Computed values

C38-type MnAlGe, substitutional vanadium on the Mn site, substitution level 1/8; PBEsol+DMFT; largest long-lived d-shell local moment in the paramagnetic state 2.259 μ_B; largest instantaneous d-shell magnetic moment 2.755 μ_B
TaRu5 (space group P-62m), (10-10) surface, 8.2 Å film; r²SCAN; density of states within about 0.2 eV of the Fermi energy 1.228 states/eV per atom
Pb3S2Br2, film with its surfaces parallel to the (001) planes, thickness ≈ 8 Å, indices referred to the ordered cell; PBEsol; calculated min. direct gap 1.598 eV
In4GaTe3Se2 (space group R3m, rhombohedral), (010) surface, 6.3 Å thin film; PBEsol; average nearest-neighbor distance 2.752 Å; height difference between the highest and lowest nuclei in the film 5.339 Å; minimum atomic pair distance r_min 2.367 Å
Heusler MnFe2Si, substitutional Zn on the Mn site, 25% Zn doping; HSE06; density of states within about 0.4 eV of the Fermi energy 0.492 states/eV per atom; degree of spin polarisation around EF -40.13 %; cell spin magnetic moment 30.17 μ_B; largest single-site spin moment (m_max) 3.565 μ_B
Sn3Ge6Si14P (space group P1, triclinic), short dopant–dopant distance; GFN1-xTB (tight binding); defect pairing energy (negative when pairing is favourable) 1.831 eV
LiFeSn2O6 (space group C2/c, monoclinic), (001) surface, 5.5 Å thin film; r2SCAN+rVV10 (remark: not the ground state); net magnetization 0.50 μB/atom
K2MgSnTe4 (space group I-42m, tetragonal), (100) surface, 8.6 Å thin film; r²SCAN; electron affinity 4.01 eV
Sn3Cd2S5 (space group C2/m); PET-MAD-S 1.6+D3(BJ) (machine-learned potential); volume per atom 22.5 Å3/atom
ordered MgSe0.5Te0.5 (space group R3m, rhombohedral), (11-20) surface, 10.9 Å thin film; HSE06; surface energy σ 0.37 J m-2
Si4CGe3 (space group P3m1, trigonal), substitutional Sn on the C site, substitution level 1/4; LDA (remark: doubtful: it includes the strain energy of another functional's geometry); substitution energy E_sub -2.76 eV
Sc8RuPtPd4Zn2 (space group C2/m, monoclinic); r²SCAN; enthalpy of formation -0.84 eV per atom